Simulation summary

Cl₂Se₁₂Y₂₁ (space group P3̄), far configuration
functional: HISS
density of states within about 0.4 eV of the Fermi energy: 0.553 states/eV per atom

TlCrOsO6 (space group P312), neutral Cr interstitial, 27-atom cell, from the pure elements
functional: optPBE-vdW
energy of formation: -3.04 eV

Ga₄HgSb₄Te (space group R3m), (112̄0) slab, 8.7 Å slab
functional: PBEsol
ionization potential (IP): 4.67 eV

CaCdI₄ (space group C2/m)
functional: HSEsol
effective mass of electrons: 0.33 m_e

Ag₂S₃ (space group Fdd2)
functional: B1WC
calculated maximum gap around the Fermi energy: 1.925 eV
calculated E_gap (HOMO-LUMO): 1.925 eV

ScTiAg4 (space group P4/mmm)
functional: r2SCAN
unit cell dimension a: 3.463 Å
c lattice constant: 8.866 Å

VPd2 (space group Immm), (100) surface, 6.7 Å film
functional: PBEsol
E_vac − E_F: 4.50 eV

Y6AuSe5 (space group C2/m)
functional: LDA
density of states within about 0.4 eV of the Fermi energy: 0.403 states/eV per atom

Ti₃W₄ (space group R3̄m), (0001) slab, 19.0 Å slab
functional: r2SCAN+SOC
E_vac − E_F: 4.51 eV

Gd₄InRh (space group F4̄3m), Ga(In), 1-in-4 replacement
functional: r2SCAN
substitutional energy: 0.18 eV

Mg2Cd3S2Te3 (space group I-4m2)
functional: DD-r2SCANH
calculated energy gap: 2.44 eV

Al₄Ir₅Mo (space group P4/mmm)
functional: PBEsol
calculated energy gap: 0.00 eV